Computed values

reaction Ru(dmbd)(CO)3* → Ru(dmbd)(CO)2* + CO* on Ru(0001) precovered with 7.5 O per nm², 1.59 nm² cell, dmbd: 2,3-dimethylbutadiene
functional: r2SCAN+rVV10//rev-vdW-DF2
remark: the same calculation in rev-vdW-DF2 missed its lab check on clean surfaces' barriers; an adsorbed state may be short-lived
transition-state energy relative to the adsorbed reactant: 0.32 eV

Mo(c-CCHCHCHCH)(CO)2(NO)* → Mo(CO)2(NO)* + c-CCHCHCHCH* on Mo(321)
functional: r2SCAN+rVV10//rev-vdW-DF2
remark: the same calculation in rev-vdW-DF2 missed its lab check; the path may rise further; the barrier may be far too high, as the path may not begin at the reactant's lowest pose; only an estimate, as no saddle converged
transition-state energy relative to the adsorbed reactant: 2.08 eV